Simulation summary

We ran r²SCAN+rVV10 on Bi4 Si1 Sr4 (P$\bar{4}$3n, No. 218) (temperature: 300) and found that its κ$_{L}$ along c at 300 K (r2SCAN-BTE) is 1.11 W m-1 K-1. When Li2Zr3N4 (R-3m) is calculated with isotropic Eliashberg theory in PBEsol, the superconducting critical temperature T$_{c}$ from the isotropic Eliashberg equations is 11.8 K. When Br3 Cl3 Ge1 Hf1 (R3, No. 146) is calculated with r2SCAN, the shear modulus of elasticity is 9 GPa and the E-modulus is 21 GPa. When Ba1 Mg1 N4 Sr1 W1 (P2$_{1}$/m, No. 11) is calculated with r2SCAN, the average volume per atom is 16.2 Å3/atom.